First-principles data

* α-cristobalite SiO2(101) with 4.9 F per nm², etch step (*O)2SiF2 + HCl(g) → (*O)SiClF2 + *OH (HCl breaking the Si-O back bond; once the site has reacted with 1 HF), 1.63 nm² cell: HSE06-D3(BJ)//r2SCAN+rVV10 with a ωB97M-V cluster correction (remark: r2SCAN+rVV10 missed its lab check on barriers) E(TS) − E(adsorbed reactants) 1.57 eV, transition state energy ETS referenced to the free reactants 1.38 eV, Ea,rev 0.97 eV, overall activation energy (maximum energy increase from any state to any subsequent state) 1.57 eV